First-principles data

ωB97X-D3(BJ) run on gaseous SiH3(SiMe3)⁺, doublet, cation of: (trimethylsilyl)silane finished: Hirshfeld charge on the central Si atom = 0.44 e, Hirshfeld charge on each lone H on the central Si = -0.02 e, Hirshfeld charge on the trimethylsilyl ligand = 0.61 e, Hirshfeld spin population on the central Si atom = 0.45, Hirshfeld spin population on each lone H on the central Si = 0.03, Hirshfeld spin population on the trimethylsilyl ligand = 0.46